Ba1 Nb1 O6 Pb1 Zr1 (Pmmm)
functional: r2SCAN
D(E) averaged from about 0.2 eV below to about 0.2 eV above EF: 0.311 states/eV per atom

N2 Ta1 V1 (P4/mmm), at 10 GPa
functional: r2SCAN+rVV10
D(E) averaged from about 0.2 eV below to about 0.2 eV above EF: 0.672 states/eV per atom
average electron speed at the Fermi level: 5.024 10⁵ m/s

Co1 Cu1 Hf2 (P4/mmm), on the lattice of Ti2CoCu
functional: PBE
D(E) averaged from about 0.2 eV below to about 0.2 eV above EF: 0.722 states/eV per atom
average electron speed at the Fermi level: 4.607 10⁵ m/s
maximum local spin moment: 0.000 Bohr magnetons

Co1 Mn1 Sc1 V1 (P4mm)
functional: r2SCAN
remark: doubtful
D(E) averaged from about 0.2 eV below to about 0.2 eV above EF: 0.348 states/eV per atom

TiVCN (P3m1)
functional: LDA (VWN)
D(E) averaged from about 0.2 eV below to about 0.2 eV above EF: 0.960 states/eV per atom
average electron speed at the Fermi level: 2.008 10⁵ m/s
maximum local spin moment: 0.000 Bohr magnetons

Pd1 Ti2 (I4/mmm), on the lattice of Hf2Pd
functional: LDA
D(E) averaged from about 0.2 eV below to about 0.2 eV above EF: 0.824 states/eV per atom
average electron speed at the Fermi level: 3.313 10⁵ m/s

ordered Zr0.5Ti0.5N (R-3m)
functional: LDA
D(E) averaged from about 0.2 eV below to about 0.2 eV above EF: 0.378 states/eV per atom

Co1 Cu1 Ge1 Si1 (Pmc21), -1.2% uniaxial strain along [010]
functional: AM05
D(E) averaged from about 0.2 eV below to about 0.2 eV above EF: 0.300 states/eV per atom
strain-induced change in total energy: 0.788 meV per atom
uniaxial tensile stress (negative in compression): -1.583 GPa

Br1 Hg2 P1 (R3m), +1.5% biaxial strain in the (0001) plane
functional: PBE+D3(BJ)
D(E) averaged from about 0.2 eV below to about 0.2 eV above EF: 0.122 states/eV per atom
strain-induced change in total energy: 3.601 meV per atom
average of the two in-plane principal stresses (tension taken as positive): 1.266 GPa

Ag1 As1 Cl1 Ni1 (R3m), +0.8% biaxial strain in the (0001) plane
functional: PBE
D(E) averaged from about 0.2 eV below to about 0.2 eV above EF: 0.641 states/eV per atom
average electron speed at the Fermi level: 3.145 10⁵ m/s
strain-induced change in total energy: 0.412 meV per atom
average of the two in-plane principal stresses (tension taken as positive): 0.486 GPa

Ru (Fm-3m)
functional: PBEsol
D(E) averaged from about 0.2 eV below to about 0.2 eV above EF: 1.045 states/eV per atom
average electron speed at the Fermi level: 6.957 10⁵ m/s
modulus of rigidity (Hill average): 208.0 GPa
Young's modulus (Voigt–Reuss–Hill average): 519.0 GPa
elastic stiffness coefficient c11: 525.2 GPa
elastic stiffness coefficient c12: 251.1 GPa
experiment: Ru (P63/mmc): shear modulus = 172.6 GPa, Young's modulus = 413.7 GPa (polycrystal, 293 K)

As4 Mg1 Sn5 (P-42m)
functional: rSCAN
remark: doubtful
D(E) averaged from about 0.2 eV below to about 0.2 eV above EF: 0.230 states/eV per atom

Mo3 Sb2 (R-3m)
functional: r2SCAN
D(E) averaged from about 0.2 eV below to about 0.2 eV above EF: 0.653 states/eV per atom

ordered ZrS1.5Te0.5 (P3m1), +3% biaxial strain in the (0001) plane
functional: PBE+D3(BJ)
D(E) averaged from about 0.2 eV below to about 0.2 eV above EF: 0.430 states/eV per atom
strain-induced change in total energy: 15.29 meV per atom
average of the two in-plane principal stresses (tension taken as positive): 3.382 GPa

B2 TiFe
functional: TPSS
D(E) averaged from about 0.2 eV below to about 0.2 eV above EF: 0.243 states/eV per atom
average electron speed at the Fermi level: 5.013 10⁵ m/s

Sr2NbSnO6 (P4/m)
functional: PW91
D(E) averaged from about 0.2 eV below to about 0.2 eV above EF: 0.329 states/eV per atom